Calculated properties

HfFeI3Cl3 in Pmn21 / r2SCAN+rVV10 / largest atomic magnetic moment 3.51 μB / spontaneous magnetization 0.00 T / energy gain of the FM state over the most stable alternative spin configuration -9 meV per magnetic atom
Ni2Co10Mn3Sc3 in Cm / r2SCAN meta-GGA / largest atomic magnetic moment 3.86 μB / spontaneous magnetization 1.37 T / abs((N_↑ − N_↓)/(N_↑ + N_↓)) at EF 65 % / energy gain of the FM state over the most stable alternative spin configuration 54.4 meV per magnetic atom
KBiFe2O5 in C2/c / r2SCAN+U / largest atomic magnetic moment 3.68 μB / spontaneous magnetization 0.00 T / energy gain of the FM state over the most stable alternative spin configuration -278 meV per magnetic atom
FeNiPt2 in I4/mmm / r2SCAN meta-GGA / largest atomic magnetic moment 3.40 μB / spontaneous magnetization 1.07 T / abs((N_↑ − N_↓)/(N_↑ + N_↓)) at EF 66 % / energy gain of the FM state over the most stable alternative spin configuration 19 meV per magnetic atom